NiIn2O4 in P4122, No. 91 / r2SCAN+U / formation energy from the elements: -1.7 eV per atom